First-principles data

rev-vdW-DF2//r2SCAN+rVV10 predicts that the ligand transfer F* + Al(C2H5)3 → C2H5* + AlF(C2H5)2, which hands C2H5 to a top Hf atom (originally bonded to 5 F and 3 O) on F-terminated m-HfO₂(1̄11) (18.3 F nm⁻²) (1.31 nm² cell) (remark: not checked against measurements; the starting site has a lower form; the surface is metastable, as it has a lower form) has an adsorption energy before reaction (negative if bound) of -0.75 eV, a reaction energy (from the separated reactants to the separated products) of 0.16 eV, a reaction energy (from the separated reactants to the adsorbed products, before desorption) of -1.45 eV and a desorption energy of the gaseous product of 1.61 eV.

DD-RSH-CAM gives Sb on Si's site in beta-Si3N4 (P63/m) a distance from the Sb atom to its nearest neighbour, N (charge -3) of 2.09 Å, a displacement of the Sb atom from the lattice site (charge -3) of 1.96 Å, a distance from the Sb atom to its nearest neighbour, N (charge -5) of 2.16 Å and a displacement of the Sb atom from the lattice site (charge -5) of 2.10 Å.